Crystal	Space group	System	Functional	Remark	Result
Hg1 Pd2 Pt5	I4/mmm	-	r²SCAN	-	volume 15.7 Å³/atom
Br1 O1 Sb1	P4/nmm	biaxial ε<sub>∥</sub> = +3%, (001) plane	rev-vdW-DF2	-	calculated band gap 1.27 eV
Cl6 In2 Pb1 Zn1	R-3	-	r²SCAN	-	formation energy -1.16 eV/atom
LaPtPd2Ga2	Cmmm	-3.6% biaxial strain in the (010) plane	r²SCAN	doubtful	longest distance from Ga to its first shell of neighbours 2.567 Å
C<sub>32</sub>H<sub>26</sub>N<sub>2</sub>O<sub>4</sub>	P-1	-	rVV10	-	shear modulus (Hill average) 5.02 GPa; Young's modulus (Hill average) 13.65 GPa; Poisson's ratio (Hill average) 0.360
Nb3 S5 Se3 Sn1	P3m1	external pressure of 1 GPa	HSE06	-	calculated band gap 0.00 eV
Ag1 Al5 Co1	R3m	-	PET-OMat-S (machine-learned potential)	-	volume 15.4 Å³/atom
As1 Ba1 Mn1	P4/nmm	-	MS2	-	magnetic moment 0.65 μB/atom
Pt2 Sn4 Zn1	R-3m	-	PET-OMAD-S (machine-learned potential)	without LO-TO splitting	highest zone-center phonon 221 cm-1
Ti2CrCN2	Fmm2	-	HSE06	-	formation energy -1.22 eV/atom
orthorhombic CaZrO<sub>3</sub>	Pnma	+1.6% axial strain in the [010] direction	HSE06	-	calculated smallest direct gap 5.612 eV; median energy of the optical transitions 9.881 eV
Mo1 N4 Zr4	I4/m	biaxial ε<sub>∥</sub> = +1.5%, (001) plane	PET-MAD-S 1.6 (machine-learned potential)	-	volume 13.1 Å³/atom
Hf1 Pt2 Se8 Sn1	P2/m	biaxial ε<sub>∥</sub> = +1.5%, (001) plane	r2SCAN+rVV10	-	energy relative to the unstrained cell 4.434 meV/atom; mean in-plane stress, positive in tension 2.005 GPa
SrLaAgSe3	C2/m	-0.75% biaxial strain in the (010) plane	PBEsol	-	volume 26.7 Å³/atom
Cd1 H6 Sr2	I4/mmm	using the Ba<sub>2</sub>CdH<sub>6</sub> cell parameters	HSE06	-	calculated band gap 1.86 eV
Co2 Ga1 Ni1	P4/mmm	collinear uudd ordering	LDA	-	density of states within about 0.4 eV of the Fermi level 1.470 states/eV per atom; largest spin moment on one atom 0.954 μB; energy relative to the parallel start 27.68 meV per Co atom